Computed values

RPBE gives Cu substituting for Si at the B20 CoSi(001)/O-terminated α-quartz SiO2(0001) coincidence interface (one solute atom per 1.54 nm², matched at 8:7 surface cells, rotated by 0°, SiO2 strained by 2.9% and 1.8%) (remark: not checked against measurements; an idealized interface, with no sites tried inside the SiO2; the partner has distorted; the host has moments that may be an artifact; the interface was relaxed in a higher electronic state) a solute segregation energy to the energetically preferred site from a substitutional site in bulk CoSi (negative if bound) of -0.77 eV. r²SCAN gives manganese on Si sites in the B20 CoSi(001) / Ti-terminated TiN(111) coincidence interface (substituting for Si 1.2 Å from the interface plane, one solute atom per 1.15 nm², matched at 6:15 surface cells, rotated by 0°, TiN strained by 1.5% and -2.4%) (remark: not checked against measurements; an idealized interface, with no sites tried inside the TiN; r2SCAN probably overstates its magnetism; the host has moments that may be an artifact; the interface was relaxed in a higher electronic state) a solute binding energy relative to a substitutional site in bulk CoSi, negative if bound of -0.09 eV.